Calculated properties

| compound | system | method | remark | broken back-bond count per simulation cell |
|---|---|---|---|---|
| clean Al(111) surface after uptake of 14.5 F atoms/nm² | 0.83 nm² cell | r2SCAN+rVV10 | a rebuilt layer, which a real surface needn't reach | 23 |
| restructured surface of fluorine-containing amorphous Al2O3 following exchange of 1.8 oxygen atoms per nm² for 2 F apiece | 1.11 nm² cell | r2SCAN+rVV10 | a rebuilt layer, which a real surface needn't reach; one patch of a glass that a learned potential made | 2 |
| m-HfO2(-111), initially bare, θ(HBr) = 6.9 nm⁻² | 1.31 nm² cell | r2SCAN+rVV10 | a rebuilt layer, which a real surface needn't reach | 6 |
| initially clean Si(100)-p(2×2) with buckled dimers after adsorption of 1.7 HCl molecules per nm² | 1.18 nm² cell | r2SCAN+rVV10 | - | 0.0 |